crystal, symmetry, method, net moment [μB/atom]
ScHf3N4 (scandium hafnium nitride), Pm-3m, r2SCAN+rVV10, 0.00